{"formula": "NpSn3", "sg": "Pm-3m", "xc": "DFT-r2SCAN", "net magnetic moment μ [μB/atom]": 0.00}
{"formula": "Pt₁₀Mg₅Si₁₆", "sg": "F-43m, No. 216", "xc": "DFT-r2SCAN", "net magnetic moment μ [μB/atom]": 0.00}
{"formula": "Hg₃Zr", "sg": "Pm-3m, No. 221", "xc": "DFT-r2SCAN", "net magnetic moment μ [μB/atom]": 0.00}
{"formula": "Zr₃S", "sg": "P4₂/n, No. 86", "xc": "r²SCAN+rVV10", "net magnetic moment μ [μB/atom]": 0.00}